## Li$_{8}$S$_{3}$O (Pm$\bar{3}$m)
optB88-vdW results
calculated electronic band gap: 3.2 eV

## Sr$_{2}$PbSnO$_{6}$ (P2$_{1}$/c), (010) slab, film thickness 11.8 Å
HSE06 results
calculated minimum vertical band gap: 2.119 eV

## MgSc3Fe2 (P4/mmm)
LDA results
remark: doubtful: it includes the strain energy of another functional's geometry
formation energy from the elements: -0.2 eV per atom

## FeWO$_{4}$Cl (P4/nmm)
r2SCAN+rVV10+SOC results
remark: not the ground state
calculated electronic band gap: 1.5 eV

## CaCu$_{2}$GaGe (Imm2), $\mathrm{Ge_{Cu}}$[0] (5-fold site), periodic cell with 25 atoms
r2SCAN results
mean outward relaxation of the nearest neighbours around the defect: 0.092 Å
largest atomic shift in the host crystal: 0.174 Å

## BaMg$_{2}$Bi$_{2}$ (I4/mmm), $\mathrm{V_{Mg}}$[0], 45-atom supercell, referenced to the pure elements
vdW-DF3-opt2 results
remark: doubtful: it includes the strain energy of another functional's geometry
formation energy E$_{f}$: 1.3 eV

## NbCo$_{3}$C$_{4}$ (Pm$\bar{3}$m)
PBEsol results
average volume per atom: 9 Å^3/atom

## MgSc$_{3}$Ir$_{2}$ (P4/mmm)
PET-MAD-S 1.6 (machine-learned potential) results
VRH shear modulus G: 31.83 GPa
Hill-averaged Young's modulus: 83.32 GPa
elastic constant C$_{11}$: 135.4 GPa
elastic constant C$_{12}$: 56.19 GPa
elastic constant C$_{13}$: 65.93 GPa
elastic constant C$_{33}$: 66.02 GPa

## ordered Hf$_{0.2}$Zr$_{0.2}$Ti$_{0.6}$N (I4mm), $\mathrm{C_{N}}$ (next to 1 Hf, 4 Ti and 1 Zr), C doping level: 20%
optB88-vdW results
DOS within ~0.4 eV of E$_{F}$: 0.383 states/eV per atom

## stannite Cu2CdSiTe4 (I-42m), Co substituting for Cd, 1 in 4
HISS results
calculated largest gap near E$_{F}$: 1.525 eV
calculated energy gap between occupied and unoccupied states: 1.525 eV
net magnetic moment of the simulation cell (spin only): 3 μ_B
largest atomic spin magnetic moment: 2.679 μ_B

## stannite Cu2HgGeS4 (I-42m), Ni substituting for Hg, 1 in 4
HSE06 results
remark: doubtful
net magnetic moment of the simulation cell (spin only): 2 μ_B

## CrPd3Cu3 (P63/m), (0001) surface, 11.0 Å film
HSE06 results
remark: not the ground state; doubtful: the cells may be in different spin or electronic states, so their differences needn't come from the stated change
E$_{vac}$ − E$_{F}$: 4.8 eV